[PBEsol, with HSE06's band energies] ilmenite-type CdGeO3: weighted hole mobility, the mobility times the density-of-states mass to the power 3/2 = 150 cm²/(V s), hole mobility in the basal plane, where the crystal is tetragonal, trigonal or hexagonal = 3 cm²/(V s)
[DFT (r2SCAN)] thortveitite-type In2Si2O7: lattice thermal conductivity along a at 300 K by the Boltzmann equation in r2SCAN = 9.18 W/(m K), lattice thermal conductivity along b at 300 K by the Boltzmann equation in r2SCAN = 7.82 W/(m K), lattice thermal conductivity along c at 300 K by the Boltzmann equation in r2SCAN = 10.64 W/(m K), free path beyond which half of the heat is carried at 300 K by the Boltzmann equation in r2SCAN = 53.3 nm, mean lattice thermal conductivity with one isotope of each element at 300 K by the Boltzmann equation in r2SCAN = 9.30 W/(m K), share of the heat-carrying phonons' scattering that is by four-phonon collisions at 300 K by the Boltzmann equation in r2SCAN = 12.0 %